| Compound | Symmetry | Case | Functional | Remark | DOS within ~0.4 eV of E$_F$ [states/eV per atom] |
|---|---|---|---|---|---|
| orthorhombic MoPd$_5$CuAg | Fmm2 | - | optB86b-vdW | - | 0.774 |
| tetragonal TiTaSn$_4$ | I4/mcm | substitutional vanadium on the tantalum site, 1 out of 4 | WC | - | 0.695 |
| Ni3CuO | Pm-3m | - | WC | - | 1.152 |
| PtTe | R-3m | Ca substituting for Pt, 7.14% Ca | r2SCAN+rVV10 | - | 0.504 |
| NbPt2 | Immm | Sb substituting for Pt, 1 in 18 | HSE06 | - | 0.380 |
| trigonal RuRhCoAl$_3$ | P3m1 | substitutional cadmium on the aluminum site (CdAl) (next to 6 Al, 3 Co, 2 Rh and 3 Ru), 1 out of 18 | HISS | - | 0.181 |
| rhombohedral In$_2$Ga$_2$STe$_3$ | R3m | - | AM05 | - | 0.384 |
| TiPt2Ga | Pmmn | - | HSE06 | - | 0.402 |
| HfZr3CN2 | C2 | - | PBEsol | - | 0.502 |
| trigonal NbWSi$_2$C$_4$ | P3m1 | substitutional nitrogen on the carbon site (NC) (next to 1 Si and 3 W), 1 out of 16 | optB88-vdW | - | 0.353 |
| cubic InSnSb | F$\bar{4}$3m | - | r2SCAN | doubtful | 0.347 |
| Pt3Bi2Se2 | I213 | Te substituting for Se, 1 in 8 | PBEsol | - | 0.275 |
| hexagonal Hf$_6$RhSn$_2$ | P$\bar{6}$2m | neutral tin vacancy (VSn), 27-atom simulation cell | HSE06 | - | 0.612 |
| orthorhombic Pd$_4$NiCuSn$_2$ | Pmmm | substitutional platinum on the palladium site (PtPd) (site 1 of 3), 6.25% Pt doping | HSE06 | - | 0.295 |
| rhombohedral MgSc$_4$RuGa$_2$ | R$\bar{3}$m | neutral scandium vacancy (VSc) (14-fold site), 32-atom simulation cell | MS0 | - | 0.462 |
| cubic MgYIr$_4$ | F$\bar{4}$3m | neutral iridium-on-magnesium antisite (IrMg), 24-atom simulation cell | r2SCAN | - | 0.835 |